First-principles data

crystal & case & theory & remark & result \\
\hline
amorphous SiO2 with 4.1 OH/nm² & tris(tert-butoxy)(hydroxy)silane adsorbed on a full inhibitor layer of (dimethylamino)trimethylsilane (bound by SiMe3(NMe2) + H* → SiC3H9* + C2H7N; 2.8 per nm²), less one molecule per cell,, 1.45 nm² supercell & transition-state theory on ωB97M-V//r2SCAN+rVV10 & not checked against measurements; one patch of a glass that a learned potential made; the slab has a lower form; with estimated vibrations & Arrhenius parameter Ea of molecular desorption at 250 °C 0.92 eV; log10 of the rate coefficient for molecular desorption in s⁻¹ at 150 °C 8.7; log10 of the rate coefficient for molecular desorption in s⁻¹ at 250 °C 10.8; log10 of the rate coefficient for molecular desorption in s⁻¹ at 350 °C 12.2 \\
amorphous HfO2 with 6.7 OH per nm² & reaction Hf(NMe2)4 → HfC8H24N4(H)* (in which the surface's O-H bond parts, with what it took from the surface in brackets; Hf(NMe2)4 = tetrakis(dimethylamido)hafnium) at a full inhibitor layer of HCOOH (bound by HCOOH + OH* → CHO2* + H2O; 6.7 per nm²), less one molecule per cell,, 1.19 nm² cell & rev-vdW-DF2//r2SCAN+rVV10 & not checked against measurements; an unconfirmed saddle; one patch of a glass that a learned potential made & transition-state energy relative to the separated reactants -0.08 eV; activation energy Ea referenced to the adsorbed state 0.97 eV \\
clean (0001) facet of Ru & reaction [C8H17O3P]H* + Hf(NMe2)4 → [C8H17O3P]Hf(NMe2)3* + HNMe2 (Hf(NMe2)4 = tetrakis(dimethylamido)hafnium) at a full inhibitor layer of octylphosphonic acid (bound by OctPO3H2 → PC8H18O3* + ½ H2; 5.7 per nm²), less one molecule per cell,, 1.57 nm² supercell & rev-vdW-DF2//r2SCAN+rVV10 & not checked against measurements; a lower path may exist; from a constrained structure, not a true saddle; the reference layer relaxed to a lower form & transition-state energy relative to the separated reactants 5.62 eV; activation energy Ea referenced to the adsorbed state 6.24 eV \\
clean (111) facet of Cu & HfCl4 adsorbed on a full inhibitor layer of octylphosphonic acid (bound by OctPO3H2 → PC8H18O3* + ½ H2; 5.4 per nm²), less one molecule per cell,, 1.48 nm² supercell & r2SCAN+rVV10 & the reference layer relaxed to a lower form & d(Hf_mol···H_inh), shortest 2.84 angstrom; elevation of the precursor's Hf above the highest non-hydrogen atom of the undisturbed layer 2.6 angstrom; q_Bader of the adsorbed molecule 0.00 e \\
clean (100) surface of TiN & reaction Ru(tmm)(CO)3 → Ru(tmm)(CO)2* + CO* (Ru(tmm)(CO)3 = tricarbonyl(trimethylenemethane)ruthenium) at a full inhibitor layer of methanesulfonic acid (bound by MeSO3H → CH3SO3* + ½ H2; 5.6 per nm²), 1.78 nm² supercell & rev-vdW-DF2//r2SCAN+rVV10 & not checked against measurements; a surface atom is drawn up, over an unknown barrier; from a constrained structure, not a true saddle; its electronic state is in doubt & transition-state energy relative to the separated reactants 5.87 eV; activation energy Ea referenced to the adsorbed state 6.21 eV; change in transition-state energy on inhibition, inhibited minus uninhibited, most favourable site on each surface 6.17 eV \\
amorphous Al2O3 with 7.2 OH/nm² & reaction O-H* + SiMe2(NMe2)2 → O-SiMe2(NMe2)* + HNMe2 (SiMe2(NMe2)2 = bis(dimethylamino)dimethylsilane), at a gas pressure of 10 Pa, in a 1.11 nm² simulation cell & transition-state theory on rev-vdW-DF2//r2SCAN+rVV10 & this method missed its lab check on sticking probabilities; one patch of a glass that a learned potential made; the slab has a lower form & lg(r_net / s⁻¹) per site, competing pathways excluded, T = 150 °C -0.2; lg(r_net / s⁻¹) per site, competing pathways excluded, T = 250 °C -1.2; lg(r_net / s⁻¹) per site, competing pathways excluded, T = 350 °C -1.8 \\
hydroxylated monoclinic ZrO2(-111), with 4.5 bridging OH per nm², carrying the product of Ru(dmbd)(CO)3 → Ru(dmbd)(CO)2* + CO & H2 adsorbed, 1.33 nm² supercell & optB88-vdW//r2SCAN+rVV10 & not checked against measurements & ΔE_ads for the molecularly adsorbed state (negative = stable) -0.20 eV \\
bare WC(0001), ending in W & Mo(CO)6 adsorbed, 0.88 nm² cell & rev-vdW-DF2//r2SCAN+rVV10 & not checked against measurements & ΔE_ads for the molecularly adsorbed state (negative = stable) -4.65 eV \\
model native oxide of Mo: a-MoO3, 4.1 OH nm⁻² & reaction O-H* + MoO2Cl2 → O-MoO2Cl* + HCl at a full inhibitor layer of bis(dimethylamino)dimethylsilane (bound by SiMe2(NMe2)2 + H* → SiC4H12N* + C2H7N; 2.0 per nm²), less one molecule per cell,, 1.46 nm² supercell & r2SCAN+rVV10 & not checked against measurements; one patch of a glass that a learned potential made & transition-state energy relative to the separated reactants -0.27 eV; activation energy Ea referenced to the adsorbed state 0.49 eV; change in transition-state energy on inhibition, inhibited minus uninhibited, most favourable site on each surface -0.29 eV; energy change of reaction from isolated reactants to adsorbed products -0.64 eV; reaction energy between isolated reactants and isolated products -0.35 eV \\
amorphous Si3N4 with 4.3 F and 4.3 NH per nm² & tricarbonyl(2,3-dimethylbutadiene)ruthenium adsorbed, 1.16 nm² cell, gas at 10 Pa & transition-state theory on r2SCAN+rVV10 & not checked against measurements; one patch of a glass that a learned potential made; the slab has a lower form & log10 θeq of the intact molecule at 250 °C, neglecting reactions -7.2 \\
clean (110) facet of W & reaction AlCl3 → AlCl2* + Cl* at a full inhibitor layer of aniline (bound by aniline → C6H6N* + ½ H2; 2.7 per nm²), less one molecule per cell,, 1.48 nm² supercell & r2SCAN+rVV10 & not checked against measurements & transition-state energy relative to the separated reactants -3.22 eV; activation energy Ea referenced to the adsorbed state 0.11 eV; energy change of reaction from isolated reactants to adsorbed products -3.37 eV \\
wurtzite CoO(0001) with 5.7 bridging OH per nm² (a model of cobalt's native oxide) & HfCl4 adsorbed on a full inhibitor layer of butylphosphonic acid (bound by BuPO3H2 → PC4H10O3* + H*; 2.8 per nm²), 1.40 nm² cell & transition-state theory on optB88-vdW//r2SCAN+rVV10 & not checked against measurements; it binds more strongly between the inhibitors; this method nearly closes the oxide's gap; with estimated vibrations & Arrhenius parameter Ea of molecular desorption at 250 °C 1.67 eV; log10 of the rate coefficient for molecular desorption in s⁻¹ at 150 °C -1.4; log10 of the rate coefficient for molecular desorption in s⁻¹ at 250 °C 2.4; log10 of the rate coefficient for molecular desorption in s⁻¹ at 350 °C 5.0 \\